At the DFT-HSE06 level, Cd on In's site next to Cd on In's site in zinc-blende InP (space group F-43m) (charge -1, spin 1/2, about C2v symmetry, nucleus: In with 4 P at 2.54 to 2.57 Å, 4.88 Å from the atom with the most spin, mean of 4 alike) (remark: probably depends on the cell's size; the isotropic part lacks core polarization) shows a Fermi contact hyperfine parameter a of ¹¹⁵In of -32.5 MHz and a ¹¹⁵In dipolar hyperfine coupling T (A∥ = A_iso + 2T) of -0.68 MHz.

According to rev-vdW-DF2, SiH₂I₂ adsorbed on Si-terminated CoSi₂(111) precovered with 3.4 acac per nm² (1.49 nm² cell, acac: acetylacetonate) (remark: the surface itself rearranges; the layer rearranges into a lower form than its reference; the layer has a lower arrangement that the search missed) has a Bader charge on the adsorbate (net) of -0.07 e, a ΔΦ_ads of 0.38 eV and a wavenumber of the stiffest harmonic adsorbate mode of 2181 cm⁻¹.

At the r2SCAN+rVV10 level, an isolated slab with 6 metal-atom layers built from bulk P42/nmc Hf₀.₅Zr₀.₅O₂ in the (001) orientation (indexed on a 3.6 × 3.6 × 5.2 Å cell, Hf and Zr in alternate planes, with 1 HCl taken up on each face per 26 Å² cell) (remark: not checked against measurements; the film left that phase as it relaxed, and what it became depends on the search; the bare film is only metastable) shows an adsorption energy per HCl relative to the bare film (negative if favorable) of -2.070 eV.

According to harmonic transition-state theory on RPBE//rev-vdW-DF2, the reaction Al(N(CH3)2)(iPr-amd)* → Al(N(CH3)2)* + iPr-amd* on Al/Cu-terminated η2-CuAl(001) (axes b < c < a) (iPr-amd: N,N'-diisopropylacetamidinate) (remark: the barrier may be too low, as DFT didn't follow the whole path; DFT didn't follow the whole path) has a log10 k_fwd (s⁻¹) at 200 °C of -2.2, a log10 k_fwd (s⁻¹) at 300 °C of 0.3, a log10 k_fwd (s⁻¹) at 400 °C of 2.1 and a log10 of the site-normalized backward rate constant in s⁻¹ at unit coverages, 300 °C of 1.2.

According to optB88-vdW//rev-vdW-DF2, the decomposition of SiH₃CH₃* to SiH₂CH₃* + H* over Ni/Si-terminated NiSi(111) in the presence of coadsorbed PF₃ (2.6 nm⁻²) (1.16 nm² cell) (remark: not checked against measurements; the layer rearranges into a higher form than its reference, and a lower one may exist) has a reaction energy relative to isolated adsorbed species, without coadsorbate interactions of -1.05 eV.

At the HISS level, an arsenic vacancy with N added, close to the interface between Al₂O₃ and As-terminated GaAs(001) (0.7 Å into the GaAs from interface 1, the upper As-terminated (001) face of GaAs against Al2O3) (remark: one site in one model; includes a wider rearrangement of the stack; the defect moves or rebonds away from this site; not checked against measurements) shows a binding energy with respect to free atomic nitrogen for a mid-gap Fermi level in GaAs (positive means favourable) of 6.31 eV and a N binding energy Eb (free-atom reference, positive if bound, EF at the GaAs CBM) of 5.50 eV.

According to rev-vdW-DF2//r2SCAN+rVV10, the etch step SOCl2(g) → Cl (on 1 Hf) + SOCl (on 1 Hf and 1 O), with the surface's O-Hf formed, and Hf-O parted (SOCl2 breaking its S-Cl bond) on bare amorphous HfO2 (1.19 nm² cell) (remark: not checked against measurements; one patch of a glass that a learned potential made) has a barrier height measured from the adsorbed state of 0.37 eV, a relative energy of the transition state, with the separated reactants as zero of -0.86 eV and a transition-state energy relative to the final state, ETS − EFS of 1.49 eV.

At the r2SCAN molecular dynamics level, the recoil ejection of SiO from the surface of Si₀.₅Ge₀.₅ (100) (2×1) dimer-reconstructed surface, one H per dimer atom, with 6.5 extra O/nm² (kick along the outward normal to the group SiO as a whole with ligands that it shared with its neighbours, which has 1 Si-Ge, 2 Si-O and 1 O-Si bonds to the surface and whose Si lies 2.45 Å below the highest atom, 1.22 nm² cell at 0 K, one trajectory after a recoil of 17.73 eV) shows a height gain of the SiO after 80.94 fs of 3.52 angstrom, a height gain of the SiO after 103.4 fs of 4.02 angstrom and a height gain of the SiO after 125.9 fs of 4.51 angstrom.

At the PBEsol on r2SCAN geometries level, one impact of a neutral 25 eV F atom on F-Si(100)(2×1) with one Si-F bond on each dimer atom (incident along the normal, on a line that passes 1.31 Å from Si 2.5 Å below the top and 0.63 Å from Si 3.9 Å below the top, slab at 0 K, at the moment of the greatest force on the projectile) (remark: not checked against measurements; one trajectory, not a mean) shows a P.E. w.r.t. the resting slab and a non-interacting projectile of 11.04 eV.

At the DFT-r2SCAN level, a Ga atom (neighbours O at 1.85, 1.90 and 1.92 Å; H at 1.53 Å; nearest metal Zn at 2.90 Å; 1.53 Å from the defect) at an O vacancy holding two H (charge +2; as one H on metal and a hydroxyl; the missing O was bonded to 3 Ga; nearest metals Ga at 1.6 Å, Ga at 2.6 Å, Ga at 3.0 Å, Ga at 3.3 Å and Ga at 3.3 Å) in amorphous oxide of Ga and Zn in the atomic ratio 5:1 (remark: not checked against measurements; a learned potential made the glass; without the cell's charged background, about 0.2 eV higher per unit of positive charge; with the core hole its sign may differ) shows a Ga 1s XPS binding energy shift (initial-state approximation) referenced to the mean of all Ga sites in the defect-free film of 0.24 eV and a Ga 1s binding energy shift without final-state effects, relative to the same atom in the absence of the defect of 0.13 eV.

At the DFT-r2SCAN level, an SnS-type monolayer of Si2SeTe (Si and Se above, Si and Te below) (relaxed from a polar start) (remark: not checked against measurements; another form is lower than the polar one) shows a lattice constant along the armchair direction of 4.810 angstrom, a length of the zigzag lattice vector of 3.774 angstrom, a geometric thickness (between the outermost planes of atomic centers) of 2.57 angstrom, an armchair component of the polar cation displacement of 0.662 angstrom and an electrostatic potential difference (top vacuum minus bottom vacuum) of -0.139 V.

According to r2SCAN+rVV10, the reaction H2Se(g) → SeH* + H* (dissociative adsorption) at neighbouring atoms of two dimers in one row (bare Ge and bare Ge) on clean (001) surface of germanium with 2×1 periodicity (2.56 nm² cell) has a Se-Ge bond length of the newly formed bond in the product of 2.40 angstrom and a H-Ge bond length of the newly formed bond in the product of 1.53 angstrom.

According to RPBE, an individual Mn atom on the (110) surface of Rh (remark: the same calculation in r2SCAN+rVV10 missed its lab check on metal adatoms) has an adatom adsorption energy E_ads (gas-phase atom as zero, negative if bound) of -3.599 eV.

According to rev-vdW-DF2, the band of the scissor of NH2 bonded to Hf (mixed with the scissor of NH2 bonded to Hf and Si; 3 modes per cell) at the reacting site before the step N-H* + N-Hf(NH2)3* → (N)2Hf(NH2)2* + NH3 (earlier: HfCl4 binds at N-H and loses Cl as HCl, then NH3 replaces the grafted group's Cl with NH2, releasing HCl (three times)) on β-Si3N4(0001) with 6.0 NH2 and 6.0 NH per nm² (1.5 nm² cell) (remark: not checked against measurements) has an out-of-plane IR intensity per cell of 23 km/mol.

At the binary-encounter-Bethe (BEB) theory on G0W0 levels//ωB97X-D3(BJ) level, gaseous PtF (name: platinum monofluoride) (remark: not checked against measurements) shows a total EI cross section (10 eV) of 0.0163 Å², a total EI cross section (12 eV) of 0.677 Å², a total EI cross section (15 eV) of 1.85 Å², a total EI cross section (20 eV) of 3.76 Å², a total EI cross section (30 eV) of 6.14 Å² and a total EI cross section (50 eV) of 8.07 Å².

According to RPBE, ordered As-for-Ru substitution (1 per 16 Ru sites) in Ru (space group P6₃/mmc) (neutral Ru15As cell of symmetry P-6m2, in tension along [0001], other stresses relaxed) has a tensile Cauchy stress σ at a strain of 1% of 4.12 GPa, a tensile Cauchy stress σ at a strain of 2.5% of 9.87 GPa, a tensile Cauchy stress σ at a strain of 5% of 18.2 GPa, a tensile Cauchy stress σ at a strain of 7.5% of 25.0 GPa, a tensile Cauchy stress σ at a strain of 10% of 29.1 GPa and a tensile Cauchy stress σ at a strain of 11.2% of 29.9 GPa.

According to r2SCAN+rVV10, the reaction PH2* → PH* + H* (decomposition of an adsorbed fragment; the group's H moves to a surface C atom that is two bonds from its site) at two neighbouring top atoms (C-PH2 and bare C) on diamond(111) with H covering the rest of the surface (0.88 nm² cell) has a transition-state shift in the cell's outward dipole with respect to the surface before the reaction step of -0.05 e Å and a change in the outward cell dipole on forming the adsorbed products, relative to the surface before the step of 0.02 e Å.

According to DFT-r2SCAN, dissolved Na in MoC (space group P-6m2) (rich limits set by the pure elements or spontaneous vacancies, ignoring other compounds) (remark: this method missed its lab check; this route is in doubt) has an activation energy for Mo-vacancy-mediated diffusion at equilibrium under Mo-rich conditions, referenced to the most stable site of 8.32 eV and an equilibrium activation energy Q for diffusion via Mo vacancies in the C-rich limit, measured from its lowest-energy site of 7.89 eV.

At the HSE06 band edges on the r2SCAN+rVV10 line-up level, a shorted capacitor of wurtzite AlN (0001) between Ru(0001) electrodes (8 cation planes thick, hcp Ru strained to fit the film, abrupt single-domain model, with 1/3 N removed for each outermost cation at its top interface, polarized toward the top interface) (remark: this method missed its lab check) shows a φBn at the interface where P points from the electrode into the film of 3.03 eV, an EC − EF at the interface that the polarisation points towards of 0.54 eV, a Φp (P pointing away from the interface) of 2.56 eV and a hole Schottky barrier height with polarization pointing toward the interface of 5.05 eV.

According to r2SCAN+rVV10, a surface N atom (bonded to 5 Ti, and to Al of the adsorbate; 0.1 Å below the adsorbate-free surface's top heavy atom) beside the adsorbed product of the step AlMe2* → AlMe* + Me* (earlier: AlMe3 monomer dissociates at its bond to Me) on clean TiN(100) (coverage 0.86 per nm²) (remark: the program warned about the relaxation's electronic state; the product may have lower forms) has a shortest N–Ti bond of 2.03 angstrom, a longest N–Ti bond length of 2.20 angstrom and a nitrogen–aluminum bond distance to the adsorbate of 1.93 angstrom.

At the DFT-r2SCAN level, HfO₂ in the tetragonal P42/nmc structure with In replacing 6.25% of the cations, charge-balanced by vacancies on 1.56% of the O sites (clamped to the polar phase's (111) plane at +2% biaxial strain, in its own lowest orientation, one quasi-random Hf30In2O63 cell) (remark: the same calculation in r2SCAN+rVV10 missed its lab check; the tetragonal cell is distorted, and is tetragonal only on average) shows a total energy relative to the ferroelectric orthorhombic (Pca2_1) film of 29.0 meV per formula unit.

At the DFT-r2SCAN level, an O vacancy near the interface of nitrided SiO2 on Si(001) (0.9 Å into the Si from interface 1, at a site bonded to 2 Si) (remark: one site in one model; the same calculation in HSE06 missed its lab check) shows a disproportionation energy U_eff for 2 D^q → D^(q+1) + D^(q−1), q = -1 of -1.40 eV.

According to ωB97M-V/SMD//B3LYP-D4, the aqueous cleavage of the Si-O bond of Si-OH at a corner of the cage Si4O6, whose other corners bear H (a cluster model of SiO2) by acid hydrolysis with H3O⁺ (3 further explicit waters, etchant at 1 mol/L, associative path) (remark: this method missed its lab check; probably too high, as the hydronium must stay beside the bond) has a Gibbs energy change ΔG for forming the prereaction complex from the separated reactants at 25 °C of 33.7 kJ mol⁻¹, an activation free energy from the separated reactants to the first transition state (Si–O bond formation) at 25 °C of 68.3 kJ mol⁻¹, a free-energy difference at 25 °C (first intermediate, an adduct, minus separated reactants) of 62.0 kJ mol⁻¹, a Gibbs free energy of the second transition state (H transfer) relative to the separated reactants at 25 °C of 66.9 kJ mol⁻¹, a Gibbs free energy change from the separated reactants to the second intermediate, an adduct, at 25 °C of 65.7 kJ mol⁻¹ and a G_rel of the 3rd TS (H transfer, T = 25 °C, zero at separated reactants) of 74.4 kJ mol⁻¹.

At the DFT-r2SCAN level, an O atom (bonded to 2 Ga and 1 Zn; 3.34 Å from the defect) at interstitial H (charge -1; as a hydroxyl; nearest metals Zn at 2.5 Å, Ga at 2.5 Å, Ga at 2.6 Å, Zn at 2.9 Å and Ga at 3.1 Å) in amorphous indium gallium zinc oxide with an atomic ratio of In:Ga:Zn = 1:2:1 (remark: such values missed their lab check; a learned potential made the glass; it may ionize in a larger cell; metals trap two of the electrons, and in HSE06 such forms are almost never as stable as charge +1; includes a lasting rearrangement of the glass) shows a ¹⁷O QCC (C_Q) of 4.89 MHz and an asymmetry parameter of the nuclear quadrupole interaction of 0.41.